Calculated properties

DFT (PBEsol) gives tetragonal Al<sub>2</sub>TiLaO<sub>6</sub> in I-42m a highest spin magnetic moment among all atomic sites of 0.837 μB.